Calculated properties

## cubic Rh2CoIn (Fm-3m)
r²SCAN results
magnetic polarization J: 0.57 T
absolute value of the spin polarization at EF: 86 %

## monoclinic SrY2Se4 (C2/m)
DD-RSH-CAM with spin-orbit coupling results
theoretical Eg: 2.93 eV

## cubic PdH (Fm-3m)
PBE results
magnetization M: 0.00 μ_B/atom

## TaNbS2Cl6 (P-1), compare: mixture
RPBE against the same mixture results
ΔE_RPBE vs. competing-phase mixture: 21 meV/atom

## monoclinic Cs3TmO3 (C2/m)
r²SCAN results
volumetric mass density: 5.51 g/cm³
decomposition energy (negative if stable): 20 meV/atom

## rhombohedral Lu2C (R-3m)
r²SCAN results
volumetric mass density: 9.75 g/cm³
decomposition energy (negative if stable): -92 meV/atom
cohesive energy: 5.91 eV/atom
DOS at EF: 0.43 per eV per atom

## triclinic Pt2Ge3Ir2S5 (P1)
r²SCAN results
magnetization M: 0.00 μ_B/atom

## monoclinic CoCrF6 (P21/c)
r2SCAN+U results
volumetric mass density: 3.97 g/cm³
decomposition energy (negative if stable): -1 meV/atom

## orthorhombic Gd4O4Se3 (Amm2)
r²SCAN results
V/N: 18.7 A^3/atom

## orthorhombic Y(BH4)Br2 (Imm2)
G0W0 with the Bethe-Salpeter equation (from r2SCAN) results
lowest direct excitonic transition energy from G₀W₀ and the Bethe–Salpeter equation: 5.11 eV
theoretical exciton binding energy included in the optical gap: 1.09 eV

## orthorhombic AlOBr (Pmmn)
HSE06+D3 results
magnetization M: 0.00 μ_B/atom

## monoclinic K2GaCl5 (C2/c)
r2SCAN+rVV10 results
V/N: 26.6 A^3/atom

## hexagonal Sc3V2Si3 (P63/mcm)
PBE results
V/N: 16.4 A^3/atom

## GaCrTe3 (R3m), transition: Néel
r2SCAN+rVV10 fit to orders, Monte Carlo results
Néel temperature from energy mapping: 149 K

## orthorhombic RbLi2F3 (Cmc21)
DD-r2SCANH with spin-orbit coupling results
DD-r²SCANH direct–fundamental gap difference Eg,dir − Eg: 0.00 eV

## tetragonal NbAl4 (P4/nmm), compare: mixture
RPBE results
RPBE equilibrium volume: 16.46 A^3/atom
energy of formation E_f at the RPBE level: -0.309 eV/atom